[linear response in LDA] tetragonal CuZnS2 [P-4m2, #115]: largest Stoner factor = 0.40